Calculated properties

(101) face of alpha-cristobalite (SiO2) bearing 4.9 silicon-bonded CH3 groups per square nanometer, F atom (in FXe; bonded to Xe) of reacted XeF2 (split into CH3FXe (with CH3 from the slab, with no bond to the surface) and F (on Si)), coverage 0.61 per nm²
functional: r2SCAN ΔSCF on r2SCAN+rVV10 geometries
remark: not checked against measurements; other products may be lower
F 1s binding energy shift relative to F bonded to Xe in gas-phase XeF2: -4.23 eV
F 1s initial-state shift vs. Xe-bound F in XeF2(g): -3.22 eV
F 1s final-state shift (screening part only) vs. Xe-bonded F in XeF2(g): -1.01 eV

bare Ru(0001), reaction [C5H6O2]H* + Hf(OtBu)4 → [C5H6O2]Hf(OtBu)3* + tBuOH (Hf(OtBu)4 = tetrakis(tert-butoxo)hafnium) at a full inhibitor layer of acetylacetone (enol) (bound by Hacac → C5H7O2* + ½ H2; 2.5 per nm²), 1.57 nm² cell
functional: r2SCAN+rVV10
remark: not checked against measurements
ETS − E(separated reactants): -0.11 eV
activation energy from the adsorbed state: 1.09 eV
E(adsorbed products) − E(separated reactants): -0.67 eV
reaction energy including product desorption, relative to the separated reactants: 0.32 eV